DFT results

Calculations on BeGa23Nb5PO48 (P1) with r²SCAN (remark: the magnetic order is undecided) yield a maximum magnetic moment on an individual atom of 0.41 μB. Calculations on Au17 C18 S1 Zr36 (P-6m2, No. 187) with r²SCAN (remark: the magnetic order is undecided) yield a maximum magnetic moment on an individual atom of 0.01 μB, a magnetisation μ$_{0M}$ of 0.01 T and a magnitude of the spin polarisation P at the Fermi energy of 0.00 %. Calculations on Br48 Co2 Zr25 (R3m, No. 160) with r²SCAN+rVV10 yield a maximum magnetic moment on an individual atom of 1.72 μB, a magnetisation μ$_{0M}$ of 0.00 T and an energy change from FM to the most stable non-FM ordering of -132 meV per magnetic atom. With r²SCAN, we obtain for La1 Ru1 Sb1 Zr2 (P4/nmm, No. 129) (remark: the magnetic order is undecided) a maximum magnetic moment on an individual atom of 0.24 μB, a magnetisation μ$_{0M}$ of 0.00 T, a magnitude of the spin polarisation P at the Fermi energy of 0.00 % and an energy change from FM to the most stable non-FM ordering of -7 meV per magnetic atom. With r²SCAN, we obtain for Fe3 La1 Pt2 (P6/mmm, No. 191) a maximum magnetic moment on an individual atom of 3.08 μB, a magnetisation μ$_{0M}$ of 0.00 T, a magnitude of the spin polarisation P at the Fermi energy of 0.00 % and an energy change from FM to the most stable non-FM ordering of -30 meV per magnetic atom. With r²SCAN+U+rVV10, we obtain for Cu1 Ge2 O5 (P2$_{1}$/m, No. 11) a maximum magnetic moment on an individual atom of 0.74 μB, a magnetisation μ$_{0M}$ of 0.00 T and an energy change from FM to the most stable non-FM ordering of -11.8 meV per magnetic atom. With r²SCAN, we obtain for Ca1 Cu3 O12 Pt2 Ru2 (Pmmn, No. 59) a maximum magnetic moment on an individual atom of 1.04 μB, a magnetisation μ$_{0M}$ of 0.17 T, a magnitude of the spin polarisation P at the Fermi energy of 99 % and an energy change from FM to the most stable non-FM ordering of -15 meV per magnetic atom. Calculations on Ni3Be (I4/mmm) with r²SCAN yield a maximum magnetic moment on an individual atom of 0.72 μB, a magnetisation μ$_{0M}$ of 0.46 T, a magnitude of the spin polarisation P at the Fermi energy of 61 % and an energy change from FM to the most stable non-FM ordering of 36 meV per magnetic atom. With HSE, we obtain for Cu1 Hf3 O24 V8 (P-1, No. 2) a maximum magnetic moment on an individual atom of 0.74 μB, a magnetisation μ$_{0M}$ of 0.07 T and an energy change from FM to the most stable non-FM ordering of -13 meV per magnetic atom. With r²SCAN+rVV10, we obtain for Br2 Mn4 Se3 (P-3m1, No. 164) a maximum magnetic moment on an individual atom of 4.31 μB, a magnetisation μ$_{0M}$ of 0.00 T and an energy change from FM to the most stable non-FM ordering of -112 meV per magnetic atom. With r²SCAN+rVV10, we obtain for Cd$_{31}$CmPTe$_{23}$S$_{8}$ (Cm, No. 8) (remark: the magnetic order is undecided) a maximum magnetic moment on an individual atom of 6.70 μB, a magnetisation μ$_{0M}$ of 0.04 T and an energy change from FM to the most stable non-FM ordering of 0.0 meV per magnetic atom. With r²SCAN0, we obtain for Ba24AuZr5O34(O2) (P1) (remark: the magnetic order is undecided) a maximum magnetic moment on an individual atom of 0.37 μB and a magnetisation μ$_{0M}$ of 0.01 T.